DFT results

Task: estimate the r2SCAN result for SrNiSi3 in I4mm.
Answer: superconducting temperature at other mu star (0.10) 1.7 K and superconducting temperature at other mu star (0.16) 0.33 K

Task: estimate the PBEsol + SOC result for MnP-type PtGe in Pnma.
Answer: superconducting temperature at other mu star (0.10) 0.21 K and superconducting temperature at other mu star (0.16) 0.00 K

Q: What does r2SCAN give for AlGaZnZr in Pmmm?
A: The superconducting temperature at other mu star (0.10) is 0.00 K and the superconducting temperature at other mu star (0.16) is 0.00 K.

Q: What does r2SCAN give for Zr3AlN in Cmcm?
A: The superconducting temperature at other mu star (0.10) is 0.63 K and the superconducting temperature at other mu star (0.16) is 0.00 K.

Q: What does r2SCAN give for Ni2YP2 in I4/mmm?
A: The superconducting temperature at other mu star (0.10) is 0.00 K and the superconducting temperature at other mu star (0.16) is 0.00 K.

Q: What does PBEsol + SOC give for AuPd2Mo in P4/mmm?
A: The superconducting temperature at other mu star (0.10) is 0.39 K and the superconducting temperature at other mu star (0.16) is 0.00 K.

Task: estimate the r2SCAN result for Bi3CuZr5 in P6_3/mcm.
Answer: superconducting temperature at other mu star (0.10) 0.13 K and superconducting temperature at other mu star (0.16) 0.00 K

Q: What does PBEsol + SOC give for epsilon-W2C?
A: The superconducting temperature at other mu star (0.10) is 12 K and the superconducting temperature at other mu star (0.16) is 7.9 K.

Q: What does r2SCAN give for Au2Mg2Ba in I4/mmm?
A: The superconducting temperature at other mu star (0.10) is 0.00 K and the superconducting temperature at other mu star (0.16) is 0.00 K.

Task: estimate the r2SCAN result for Mg2La in P6_3/mmc.
Answer: superconducting temperature at other mu star (0.10) 4.3 K and superconducting temperature at other mu star (0.16) 2.6 K

Q: What does r2SCAN give for AlZn2Rh4Zr in P4/mmm?
A: The superconducting temperature at other mu star (0.10) is 0.00 K and the superconducting temperature at other mu star (0.16) is 0.00 K.

Q: What does r2SCAN give for MgZn2-type Cd2Ca?
A: The superconducting temperature at other mu star (0.10) is 0.00 K and the superconducting temperature at other mu star (0.16) is 0.00 K.

Q: What does r2SCAN give for NiNbP2 in Pnma?
A: The superconducting temperature at other mu star (0.10) is 0.00 K and the superconducting temperature at other mu star (0.16) is 0.00 K.

Task: estimate the PBEsol + SOC result for TaSi2 in I4/mmm.
Answer: superconducting temperature at other mu star (0.10) 0.00 K and superconducting temperature at other mu star (0.16) 0.00 K

Q: What does PBEsol + SOC give for La3RhIn3Sn2 in P-62m?
A: The superconducting temperature at other mu star (0.10) is 0.00 K and the superconducting temperature at other mu star (0.16) is 0.00 K.

Task: estimate the r2SCAN result for D024 Pd3Ti in P6_3/mmc.
Answer: superconducting temperature at other mu star (0.10) 0.00 K and superconducting temperature at other mu star (0.16) 0.00 K

Task: estimate the r2SCAN result for Heusler GaTiRu2 in Fm-3m.
Answer: superconducting temperature at other mu star (0.10) 2.5 K and superconducting temperature at other mu star (0.16) 0.71 K

Task: estimate the r2SCAN result for Al4ZrSc in F-43m.
Answer: superconducting temperature at other mu star (0.10) 0.00 K and superconducting temperature at other mu star (0.16) 0.00 K

Q: What does r2SCAN give for Ti2ZnC in P63/mmc?
A: The superconducting temperature at other mu star (0.10) is 0.87 K and the superconducting temperature at other mu star (0.16) is 0.18 K.

Q: What does r2SCAN give for Pt5AlP in P4/mmm?
A: The superconducting temperature at other mu star (0.10) is 0.00 K and the superconducting temperature at other mu star (0.16) is 0.00 K.

Task: estimate the r2SCAN result for Al2YSi2 in P-3m1.
Answer: superconducting temperature at other mu star (0.10) 0.00 K and superconducting temperature at other mu star (0.16) 0.00 K

Task: estimate the PBEsol + SOC result for delta-AuSn in P63/mmc.
Answer: superconducting temperature at other mu star (0.10) 0.83 K and superconducting temperature at other mu star (0.16) 0.24 K

Task: estimate the r2SCAN result for Sc5SiS4 in I4/m.
Answer: superconducting temperature at other mu star (0.10) 0.53 K and superconducting temperature at other mu star (0.16) 0.00 K

Task: estimate the r2SCAN result for Zr4AlC2 in Cmcm.
Answer: superconducting temperature at other mu star (0.10) 0.51 K and superconducting temperature at other mu star (0.16) 0.00 K

Task: estimate the r2SCAN result for PtAg7 in Fm-3m.
Answer: superconducting temperature at other mu star (0.10) 0.00 K and superconducting temperature at other mu star (0.16) 0.00 K

Q: What does r2SCAN give for IrPtBa2N2 in Pmmm?
A: The superconducting temperature at other mu star (0.10) is 0.00 K and the superconducting temperature at other mu star (0.16) is 0.00 K.

Task: estimate the PBEsol + SOC result for Bi2CoHf6 in P-62m.
Answer: superconducting temperature at other mu star (0.10) 0.89 K and superconducting temperature at other mu star (0.16) 0.21 K

Q: What does r2SCAN give for YbPdH3 in Pm-3m?
A: The superconducting temperature at other mu star (0.10) is 0.00 K and the superconducting temperature at other mu star (0.16) is 0.00 K.

Q: What does PBEsol + SOC give for In3CuPt2La3 in P-62m?
A: The superconducting temperature at other mu star (0.10) is 0.24 K and the superconducting temperature at other mu star (0.16) is 0.00 K.

Task: estimate the r2SCAN result for Ru2Y5 in C2/c.
Answer: superconducting temperature at other mu star (0.10) 1.4 K and superconducting temperature at other mu star (0.16) 0.40 K

Task: estimate the r2SCAN result for AlGaZnTi in Pmmm.
Answer: superconducting temperature at other mu star (0.10) 0.00 K and superconducting temperature at other mu star (0.16) 0.00 K

Q: What does r2SCAN give for Mo3B2 in P4/mbm?
A: The superconducting temperature at other mu star (0.10) is 9.0 K and the superconducting temperature at other mu star (0.16) is 4.5 K.